Calculated properties

Task: estimate the DFT-r2SCAN result for Au incorporated on the Ni sublattice in Na$_{2}$NiO$_{2}$ (space group C2/m) (1 in 7).
Answer: a 5.376 Å, cell length b 9.527 Å, c-axis lattice parameter 2.902 Å, average nearest-neighbor distance at the 4-coordinate dopant site 2.154 Å and relative change in volume per atom 3.107 %